First-principles data

1. AgCrTiS$_{4}$ (P2/m), Ni$_{\mathrm{Cr}}$, substitution level 1/4: r²SCAN substitutional energy 2.02 eV